Calculated properties

Fe2PtPdNi8 in Pm, no. 6, -4.5% uniaxial strain parallel to [001]
functional: DFT-LDA
density of states within about 0.4 eV of the Fermi energy: 1.136 states/eV per atom
spin polarization ratio near the Fermi energy: -51.52 %
largest local spin magnetic moment μ_spin: 2.843 Bohr magnetons